Calculated properties

Pd$_{2}$MnF$_{6}$ [Aea2] by r2SCAN+U → energy relative to the most stable decomposition products 24 meV/atom
V$_{2}$B [I4/mcm] by DFT-PBE → formation energy -0.56 eV atom⁻¹
orthorhombic silicon diphosphide [Pbam] by r2SCAN+rVV10 → modulus of rigidity 19 GPa, Young modulus 45 GPa
Ga$_{2}$Ca$_{3}$P$_{4}$ [Pnnm] by DFT-r2SCAN → ρ$_{calc}$ 3.21 g/cm3, energy relative to the most stable decomposition products -7 meV/atom, energy of cohesion 3.88 eV atom⁻¹ [experiment: Ga2Ca3P4 (monoclinic, C2/c): density = 3.174 g/cm³ (single crystal, 200 K, X-ray density)]
SnMn$_{2}$CaS$_{6}$ [C2/m] by DFT-r2SCAN → calculated energy band gap 0.07 eV
NaOCN (sodium cyanate) [Cm] by DFT-r2SCAN → formation energy -1.04 eV atom⁻¹
AlSiN2H [Pca21] by DFT-PBE → ρ$_{calc}$ 2.22 g/cm3, energy relative to the most stable decomposition products 40 meV/atom, energy of cohesion 5.04 eV atom⁻¹
IrLiTe$_{2}$ [R$\bar{3}$m] by DFT-r2SCAN → net magnetization 0.00 μ_B/atom
PbCdMg$_{4}$ [Amm2] by DFT-r2SCAN → formation energy -0.05 eV atom⁻¹
FeHgS$_{2}$ [I$\bar{4}$2d] by DFT-r2SCAN → formation energy -0.35 eV atom⁻¹
VFeO$_{3}$F [Cc] by r2SCAN+U → mean atomic volume 10.6 Å³/atom
VMgO$_{2}$ [R$\bar{3}$m] by r2SCAN+rVV10 → calculated energy band gap 2.04 eV
NaPt2In [Fm-3m] by DFT-r2SCAN → mean atomic volume 17.0 Å³/atom
Nb$_{3}$Ta$_{2}$B$_{6}$ [Cmmm] by DFT-PBE → net magnetization 0.00 μ_B/atom
PtK$_{2}$O$_{2}$ [Immm] by DFT-PBE → formation energy -1.03 eV atom⁻¹
IrCo$_{2}$TaH [P4/mmm] by DFT-r2SCAN → formation energy -0.21 eV atom⁻¹
BSF [P-3m1] by rev-vdW-DF2 → formation energy -1.51 eV atom⁻¹
WLa$_{2}$O$_{6}$ [P$\bar{3}$m1] by DFT-PBE → formation energy -2.88 eV atom⁻¹ [experiment: WLa2O6 (phase not stated): formation enthalpy = -2807 kJ/mol]
CrVO$_{4}$ (chromium vanadate) [Cmm2] by r2SCAN+U → calculated smallest direct band-gap energy E$_{g}$,dir 1.29 eV
Au$_{3}$EuNaP$_{2}$ [R$\bar{3}$m] by DFT-r2SCAN → formation energy -0.58 eV atom⁻¹
Ba$_{3}$BO$_{3}$P [R3m] by r2SCAN+rVV10 → calculated energy band gap 1.96 eV
PtPdI$_{4}$ [C2/c] by HSE06+D3 → calculated smallest direct band-gap energy E$_{g}$,dir 1.75 eV, calculated energy gap including spin-orbit interaction 1.51 eV, ρ$_{calc}$ 7.42 g/cm3, energy relative to the most stable decomposition products 12 meV/atom
RhMoNb$_{2}$ [P4$_{2}$/mmc] by DFT-r2SCAN → mean atomic volume 16.4 Å³/atom
BeRbAs [P6$_{3}$/mmc] by r2SCAN+rVV10 → ρ$_{calc}$ 3.89 g/cm3, energy of cohesion 3.09 eV atom⁻¹